First-principles data

cubic Pb3Yb (Pm-3m), (111)-oriented surface, 11.1 Å slab | TM (remark: doubtful: it includes the strain energy of another functional's geometry) | surface formation energy: 0.6 J m⁻²